Compound, Space group, Case, Functional, Share of the ballistic conductance carried by surface states (over 75% of their weight within 5 Å of the surface) [%]
Au (gold), "Fm-3m, No. 225", "free-standing 5 nm thick (111) film, 21 atomic layers, 300 K, current along [10-1], by projection on atomic spheres", r2SCAN, 0.0
Al3Ti (titanium trialuminide), "I4/mmm, No. 139", "free-standing 2.88 nm thick (101) film, D022 structure, 33 atomic layers, both faces Al-terminated and cut 0.87 Å above the next Al layer, 300 K, current along [010], by projection on atomic spheres", r2SCAN, 1